Within RPBE//r2SCAN+rVV10, the reaction Si-H* + AlMe2(OiPr) → Si-AlMe(OiPr)* + CH4 (ligand exchange on a hydrogen-ended surface) on silicon (111) surface with one Si–H bond per top-layer atom (1.15 nm² cell) (remark: not checked against measurements) is found to have an adsorption energy before reaction (negative if bound) of 0.39 eV, a reaction energy (from the separated reactants to the separated products) of -0.28 eV, a reaction energy (from the separated reactants to the adsorbed products, before desorption) of -0.06 eV and a desorption energy of the gaseous product of -0.22 eV.